DFT-PBEsol gives CdFe₂O₄ (Imma) a bulk modulus B0 of 164 GPa.